Simulation summary

- pyrite-type SiP$_{2}$: DFT-r2SCAN bulk elastic modulus 120 GPa [observed: SiP2 (phase not stated): bulk modulus 128.4 GPa (298 K)]